With r²SCAN+rVV10, we obtain for Cs2Zn5Te6 (space group P-4m2) a volume of 31.4 Å3/atom.

Calculations on Ba3Mg4Ru2 (space group I4/mcm, tetragonal) with r²SCAN+rVV10 yield a computed band-gap energy of 0.00 eV.

Calculations on neutral V(Nb) in ScNb3O6 (space group P6_322, hexagonal) with DFT (r2SCAN) yield a M_tot(with vacancy) − M_tot(pristine) of 1 μ_B.

With DFT (r2SCAN), we obtain for the (0001) surface of GeSbTe2I (space group R-3m) an ionization potential (IP) of 5.51 eV.